Task: estimate the SOGGA result for monoclinic ordered SrSn2Te0.5S2.5 (C2, No. 5) (remark: doubtful: it includes the strain energy of another functional's geometry).
Answer: alloy formation enthalpy from the Immm parent compounds SrSn2Te3 and SrSn2S3 40.76 meV atom⁻¹